## rock-salt MnO in Fm-3m
WC results
remark: not the ground state
density of states within about 0.2 eV of the Fermi energy: 0.469 states/eV per atom
⟨v$_F$⟩: 3.596 10⁵ m/s
spin polarization near E$_F$: 41.62 %
largest single-site spin moment (m$_{max}$): 4.246 μB
measured: ordered moment 5 μB (for Mn, neutron diffraction)

## FeCoPtNi in Pmm2, (110) surface, 6.3 Å film
DFT-PBEsol results
density of states within about 0.2 eV of the Fermi energy: 0.983 states/eV per atom
spin polarization near E$_F$: -71.44 %
largest single-site spin moment (m$_{max}$): 2.912 μB

## 4H hexagonal metallic silver (0001), 4.7 Å thin film
PW91 results
remark: doubtful
density of states within about 0.2 eV of the Fermi energy: 0.287 states/eV per atom

## ordered PtGe$_{0.5}$Si$_{0.5}$ (010) in Pmc2$_1$, 12.2 Å thin film
DFT-PBE results
density of states within about 0.2 eV of the Fermi energy: 0.479 states/eV per atom

## B20 PdAl (001), 9.8 Å thin film
RPBE results
density of states within about 0.2 eV of the Fermi energy: 0.318 states/eV per atom

## HfTaSi4 in Pmma, (100) surface, 5.4 Å film
DFT (LDA) results
remark: doubtful
density of states within about 0.2 eV of the Fermi energy: 0.383 states/eV per atom

## TaCo$_2$Al (110) in P4/mmm, 7.9 Å thin film
DFT-PBE results
density of states within about 0.2 eV of the Fermi energy: 1.019 states/eV per atom

## InCu$_2$Sb in P$\bar{6}$m2
r2SCAN+rVV10 results
density of states within about 0.2 eV of the Fermi energy: 0.275 states/eV per atom
⟨v$_F$⟩: 10.35 10⁵ m/s